First-principles data

HSE03 gives monoclinic Ge$_{2}$Bi$_{3}$SbSe$_{8}$ (Pm, monoclinic) (remark: doubtful: it includes the strain energy of another functional's geometry) a ΔE$_{mix}$ vs. R3m GeBi$_{2}$Se$_{4}$ and R3m GeSb$_{2}$Se$_{4}$ of 0.816 meV/atom.

rev-vdW-DF2 gives monoclinic GeBiSbSe$_{4}$ (Pm, monoclinic) a ΔE$_{mix}$ vs. R3m GeBi$_{2}$Se$_{4}$ and R3m GeSb$_{2}$Se$_{4}$ of 0.831 meV/atom.